First-principles data

compound & symmetry & system & method & remark & electron effective mass m* [m_0] \\
\hline
tetragonal Zn2GeSiN4 & I-4, No. 82 & - & r²SCAN & - & 0.26 \\
monoclinic C2H8N2 & P21/c, No. 14 & under an applied pressure of 2 GPa & LDA & - & 0.57 \\
orthorhombic Cu4Al4Se7S & Imm2, No. 44 & - & r²SCAN & - & 0.18 \\
tetragonal Sr3AsClBr2 & P4/mmm, No. 123 & +1% isotropic strain within the (001) plane & LAK & - & 0.43 \\
tetragonal Sc3Ga2N5 & I-4m2, No. 119 & -2.4% isotropic strain within the (001) plane & GGA-PBEsol & - & 0.86 \\
rhombohedral CaSnC2O6 & R-3, No. 148 & -1.5% isotropic strain within the (0001) plane & SCAN & - & 1.13 \\
tetragonal SeO3 & P-421c, No. 114 & under an applied pressure of 2 GPa & rev-vdW-DF2 & - & 0.56 \\
rhombohedral UCdO4 & - & +1.5% isotropic strain within the (0001) plane & HSE & - & 3.22 \\
orthorhombic-I HfO2 & - & +1.5% shear, axes [001] and [010] & AK13 & - & 1.51 \\
triclinic C10H22MnN4O16P4 & P-1, No. 2 & - & rev-vdW-DF2+U & doubtful & 7.38 \\
SnSeO & P31 & - & LDA & - & 0.21 \\
orthorhombic Sc2Se2Te & Immm, No. 71 & -0.5% isotropic strain within the (001) plane & HSE & - & 0.52 \\
cubic Cs2PbHgCl6 & Fm-3m, No. 225 & -1.2% [111] uniaxial strain & GGA-PBEsol & doubtful & 0.27 \\
2H delafossite CuAlO2 & - & +0.5% isotropic strain within the (10-10) plane & SCAN+rVV10 & - & 0.70 \\
rhombohedral LiCa2AgCl6 & R3, No. 146 & under an applied pressure of 2 GPa & LDA & - & 0.47 \\
monoclinic SrPb2SnTe3S & Pm, No. 6 & - & GGA-PBEsol & doubtful & 0.20 \\
monoclinic Y4Hf3Zr3O18 & Cm, No. 8 & under an applied pressure of 5 GPa & GGA-PBEsol & - & 0.87 \\
trigonal CaMg5As4 & P-3m1, No. 164 & +2% isotropic strain within the (0001) plane & mBJ & - & 0.43 \\
monoclinic C4H9Cl2F3O3PTeSb & P21/c, No. 14 & - & vdW-DF-cx & - & 1.32 \\
layered perovskite Sr2Nb2O7 & Cmc21, No. 36 & -1% [100] uniaxial strain & GGA-PBEsol & - & 0.95 \\
alpha-Zn3P2 & - & -1.2% [001] uniaxial strain & GGA-PBEsol & doubtful: the gap is so narrow that the bands may be inverted & 0.18 \\
tetragonal Cs2NaInClF5 & I4mm, No. 107 & - & r²SCAN & - & 0.56 \\
rhombohedral LiSc2BiO6 & R3, No. 146 & - & BEEF-vdW & doubtful & 0.80 \\
Föppl-structure LiO & - & -4.5% isotropic strain within the (10-10) plane & AM05 & - & 1.03 \\
tetragonal HgBr & I4/mmm, No. 139 & - & rev-vdW-DF2 & - & 0.32 \\
monoclinic RbAsF4 & C2, No. 5 & - & GGA-PBEsol & - & 1.71 \\
monoclinic C4Cl6 & C2/m, No. 12 & - & PBEsol+D3(BJ) & - & 1.78 \\
hexagonal Cu2InGaO4 & P-6m2, No. 187 & - & LDA & - & 0.54 \\
trigonal Hf4SnS9Se & P3m1, No. 156 & under an applied pressure of 4 GPa & r2SCAN+D3(BJ) & - & 0.53 \\
monoclinic C2H4N2NiSe4 & P21/c, No. 14 & lattice parameters set to C2H4N2NiS4 values & HISS & - & 1.19 \\
monoclinic C8H6N2S6 & P21/c, No. 14 & under an applied pressure of 2 GPa & r2SCAN+D3(BJ) & - & 0.46 \\
orthorhombic F & Fmmm, No. 69 & under an applied pressure of 6 GPa & r2SCAN+rVV10 & - & 1.18 \\